First-principles data

crystal & space group & case & functional & result \\
\hline
CaCuGe$_2$O$_6$ & C2/c & - & r2SCAN & density 4.79 g/cm³; energy above competing phases 49 meV/atom; cohesive energy 5.01 eV/atom \\
ZrWSi & Pnma & (001) slab & PBEsol & work function 4.21 eV \\